Calculated properties

BaF<sub>4</sub>Fe in Cmc2<sub>1</sub> by r2SCAN+U → net magnetization 0.00 Bohr magnetons per atom
C<sub>2</sub>UW in Pnma by DFT-PBE → net magnetization 0.00 Bohr magnetons per atom
Be<sub>2</sub>N<sub>2</sub>OTi<sub>2</sub> in R-3m by r2SCAN+rVV10 → net magnetization 0.00 Bohr magnetons per atom
Li<sub>2</sub>S<sub>3</sub>Sn in Cmc2<sub>1</sub> by DFT-PBE → net magnetization 0.00 Bohr magnetons per atom
NiGeTeO6 in R3 by DFT-r2SCAN → net magnetization 0.22 Bohr magnetons per atom
Ag<sub>3</sub>O<sub>13</sub>Sb<sub>4</sub> in R3m by DFT-r2SCAN (remark: the magnetic order is undecided) → net magnetization 0.00 Bohr magnetons per atom
Pb2Sn3Te5 in R3m by DFT-r2SCAN → net magnetization 0.00 Bohr magnetons per atom
As<sub>2</sub>CsTi<sub>2</sub> in I4/mmm by DFT-r2SCAN → net magnetization 0.00 Bohr magnetons per atom
K2LaNbO4(O2) in P-421m by DFT-r2SCAN → net magnetization 0.00 Bohr magnetons per atom
As<sub>2</sub>Rb<sub>2</sub>Sn in Ibam by DFT-HSE06 → net magnetization 0.00 Bohr magnetons per atom
AuCl<sub>6</sub>Cs<sub>2</sub>Cu in I4/mmm by r2SCAN+rVV10 → net magnetization 0.00 Bohr magnetons per atom
Br<sub>5</sub>S<sub>2</sub>Tc<sub>3</sub> in R3 by r2SCAN+rVV10 → net magnetization 0.00 Bohr magnetons per atom
alpha-magnesium antimonide by r2SCAN+rVV10 → net magnetization 0.00 Bohr magnetons per atom
RbClO<sub>3</sub> (rubidium chlorate) in R3m by r2SCAN+rVV10 → net magnetization 0.00 Bohr magnetons per atom
As<sub>2</sub>S<sub>2</sub>Se in C2/c by rev-vdW-DF2 → net magnetization 0.00 Bohr magnetons per atom
CaCu<sub>2</sub>MgN<sub>2</sub> in P-4m2 by DFT-r2SCAN → net magnetization 0.00 Bohr magnetons per atom
Li<sub>2</sub>MgO<sub>8</sub>Ti<sub>3</sub> in R3m by DFT-r2SCAN → net magnetization 0.00 Bohr magnetons per atom
Cr<sub>2</sub>F<sub>6</sub>Li in C2 by DFT-r2SCAN → net magnetization 0.78 Bohr magnetons per atom
VTcI6 in Pmn21 by r2SCAN+rVV10 → net magnetization 0.00 Bohr magnetons per atom
AlNbO<sub>4</sub> (aluminum niobate) in P6<sub>4</sub>22 by DFT-PBE → net magnetization 0.00 Bohr magnetons per atom
Ba3GeTc2O9 in P4/mmm by DFT-r2SCAN → net magnetization 0.00 Bohr magnetons per atom
BaGe<sub>2</sub>MgMn in I-4m2 by DFT-r2SCAN → net magnetization 0.00 Bohr magnetons per atom
CrF<sub>3</sub>O<sub>3</sub>W in R3 by DFT-r2SCAN → net magnetization 0.00 Bohr magnetons per atom
Co<sub>4</sub>NaSe<sub>4</sub> in Pmm2 by DFT-r2SCAN → net magnetization 0.00 Bohr magnetons per atom
KN<sub>3</sub> (potassium azide) in P2/m by DFT-r2SCAN → net magnetization 0.00 Bohr magnetons per atom
B<sub>2</sub>CaHfO<sub>6</sub> in R-3 by DFT-PBE → net magnetization 0.00 Bohr magnetons per atom
Cl<sub>6</sub>LuY in C2 by DFT-PBE → net magnetization 0.00 Bohr magnetons per atom
MoTiV<sub>2</sub> in F-43m by DFT-PBE → net magnetization 0.00 Bohr magnetons per atom
HgIBr (mercury(II) bromide iodide) in Cmc2<sub>1</sub> by rev-vdW-DF2 → net magnetization 0.00 Bohr magnetons per atom
CuGd<sub>2</sub>Li in Fm-3m by DFT-PBE → net magnetization 0.00 Bohr magnetons per atom
RbFeAl2F9 in Cmmm by DFT-PBE → net magnetization 0.00 Bohr magnetons per atom
LuPtTh in Cmcm by DFT-r2SCAN → net magnetization 0.00 Bohr magnetons per atom